L12 Pt₃Ag by MACE-MPA-0 (machine-learned potential) -> formation energy 0.06 eV per atom
CuCoAl2 [Fm-3m] by PBEsol -> formation energy -0.38 eV per atom
Sr5W5Si6 [Cm] by r2SCAN (remark: doubtful: it includes the strain energy of another functional's geometry) -> formation energy 0.23 eV per atom
Pb2HfTaO6 [P4/mmm] by r2SCAN (remark: doubtful: it includes the strain energy of another functional's geometry) -> formation energy -2.53 eV per atom